Within r2SCAN+rVV10, an Al(111)/BaBr₂(001) junction is found to have a shortest distance across of 2.73 Å and an interface dipole of 0.461 eV.